First-principles data

Within PW6B95-D3(BJ)//ωB97X-D3(BJ), the gas-phase protolysis MnCp2 + CH3SH → Mn(CH3S)Cp + CpH (remark: the same calculation in ωB97M-V missed its lab check on transition metals' reaction enthalpies; a ground state's spin is unsure) is found to have a 298 K reaction enthalpy of 26.8 kJ mol⁻¹.

Within ωB97M-V//ωB97X-D3(BJ), the metathesis reaction GaH2(C2H5) + AlH3 → GaH3 + AlH2(C2H5) in the gas phase (remark: not checked against measurements) is found to have a 298 K reaction enthalpy of -8.7 kJ mol⁻¹, a Gibbs free energy change for the reaction at 100 °C and 1 bar of -9.5 kJ mol⁻¹, a Gibbs free energy change for the reaction at 200 °C and 1 bar of -9.7 kJ mol⁻¹, a Gibbs free energy change for the reaction at 300 °C and 1 bar of -9.9 kJ mol⁻¹ and a Gibbs free energy change for the reaction at 400 °C and 1 bar of -10.0 kJ mol⁻¹.

Within ωB97M-V//ωB97X-D3(BJ), the gas-phase OA reaction Ir(hfac)(CO)2 + HCl ⟶ IrH(hfac)Cl(CO)2 (hfac: hexafluoroacetylacetonate) (remark: this method missed its lab check on transition metals' reaction enthalpies) is found to have a 298 K reaction enthalpy of -45.7 kJ mol⁻¹, a Gibbs free energy change for the reaction at 100 °C and 1 bar of 7.8 kJ mol⁻¹, a Gibbs free energy change for the reaction at 200 °C and 1 bar of 22.5 kJ mol⁻¹, a Gibbs free energy change for the reaction at 300 °C and 1 bar of 37.2 kJ mol⁻¹ and a Gibbs free energy change for the reaction at 400 °C and 1 bar of 51.8 kJ mol⁻¹.

the gas-phase reaction TiFI3 + HF → TiF2I2 + HI was studied in PW6B95-D3(BJ)//ωB97X-D3(BJ) (remark: the same calculation in ωB97M-V missed its lab check on transition metals' reaction enthalpies), where its 298 K reaction enthalpy equals -27.9 kJ mol⁻¹.

the gas-phase ligand exchange NbCp(CO)4 + AlCl3 → NbCl(CO)4 + AlCpCl2 was studied in PBE0-D3(BJ)//ωB97X-D3(BJ) (remark: not checked against measurements), where its 298 K reaction enthalpy equals 147.0 kJ mol⁻¹.

the gas-phase protolysis Ru(EtCp)(dmpd) + HCOOH → Ru(HCOO)(dmpd) + EtCpH (EtCpH: 1-ethylcyclopentadiene, dmpd: 2,4-dimethylpentadienyl) was studied in PW6B95-D3(BJ)//ωB97X-D3(BJ) (remark: the same calculation in ωB97M-V missed its lab check on transition metals' reaction enthalpies), where its 298 K reaction enthalpy equals 152.3 kJ mol⁻¹.

the insertion channel of the gas-phase GeH2 + TiI4 reaction leading to Ti(GeH2I)I3 was studied in PBE0-D3(BJ)//ωB97X-D3(BJ) (remark: the same calculation in ωB97M-V missed its lab check on transition metals' reaction enthalpies; a species has a lower, rearranged form), where its 298 K reaction enthalpy equals -127.5 kJ mol⁻¹.

Within r2SCAN-D4//ωB97X-D3(BJ), the gas-phase reaction MoCl5 + cyclo[OSiH2OSiH2OSiH2OSiH2] → Mo(OSiH2OSiH2OSiH2OSiH2Cl)Cl4 (second reactant: a molecular model of a siloxane ring of four Si; surface modeled: silica) (remark: not checked against measurements; the new group bends back onto the metal, which a surface may not allow) is found to have a 298 K reaction enthalpy of -37.5 kJ mol⁻¹.